DFT results

PBEsol run on Ag1 Cr1 Te2 in R-3m, rhombohedral finished: volume = 27 Å³/atom